First-principles data

BaBiF2Sr (I4mm) | SevenNet-0 (machine-learned potential) | mean atomic volume 26.7 Å³ per atom